optB88-vdW gives a (100)-oriented surface of α-Nb₂C [#62] (film 10.9 angstroms in thickness) a DOS within ~0.2 eV of EF of 0.737 states/eV per atom.

LDA (VWN) predicts that a sheet of SnSiTe [P4/nmm] (1 layer) has a DOS within ~0.2 eV of EF of 0.458 states/eV per atom.

RPBE+D3 gives Ge3 Sn1 [#160] a DOS within ~0.2 eV of EF of 0.053 states/eV per atom.

vdW-DF2 predicts that a (010)-oriented surface of Co1 Ge1 Ni1 Si1 [#26] (film 11.7 angstroms in thickness) has a DOS within ~0.2 eV of EF of 0.358 states/eV per atom.

DFT-PBEsol gives the (110) surface of Heusler Ni2MnSn [Fm-3m] (4.2 Å film) a DOS within ~0.2 eV of EF of 0.784 states/eV per atom, a spin polarization near the Fermi level of -18.80 % and a maximum local spin moment of 3.691 Bohr magnetons.

DFT-PBE gives a (11-20)-oriented surface of C1 Si3 [#160] (film 6.8 angstroms in thickness) a DOS within ~0.2 eV of EF of 0.265 states/eV per atom.

DFT-PBE predicts that C1 Cr2 N1 Nb2 [#99] has a DOS within ~0.2 eV of EF of 0.393 states/eV per atom.

DFT-PBEsol predicts that a (100)-oriented surface of Ag3 Sn1 [#59] (film 4.8 angstroms in thickness) has a DOS within ~0.2 eV of EF of 0.465 states/eV per atom.

DFT-PBE gives a (001)-oriented surface of Co1 Ni1 Pt1 [#10] (film 6.4 angstroms in thickness) a DOS within ~0.2 eV of EF of 1.272 states/eV per atom, a spin polarization near the Fermi level of -72.32 % and a maximum local spin moment of 1.961 Bohr magnetons.

DFT (LDA) gives a two-dimensional (2D) nanosheet of Nb1 Se1 Te1 [#186] (N = 5 layers) a DOS within ~0.2 eV of EF of 1.026 states/eV per atom.

DFT-PBE gives a (010)-oriented surface of C1 Hf4 N1 [#65] (film 15.1 angstroms in thickness) a DOS within ~0.2 eV of EF of 0.600 states/eV per atom.

WC predicts that a (100)-oriented surface of Ge1 Pd1 Pt1 Si1 [#31] (film 7.2 angstroms in thickness) has a DOS within ~0.2 eV of EF of 0.389 states/eV per atom.

MS2 predicts that the (010) surface of Ga [Cmce] (3.9 Å film) (remark: doubtful) has a DOS within ~0.2 eV of EF of 0.367 states/eV per atom.

DFT (LDA) predicts that Se4 Sn1 Zr1 [#10] has a DOS within ~0.2 eV of EF of 0.262 states/eV per atom.

WC predicts that a (10-10)-oriented surface of NiAs-type NiTe [#194] (film 10.3 angstroms in thickness) has a DOS within ~0.2 eV of EF of 0.647 states/eV per atom.

DFT-PBE gives B2 Fe1 Ni1 [#38] a DOS within ~0.2 eV of EF of 0.391 states/eV per atom, a mean magnitude of the group velocity on the Fermi surface of 3.453 10⁵ m/s, a spin polarization near the Fermi level of 10.01 % and a maximum local spin moment of 1.196 Bohr magnetons.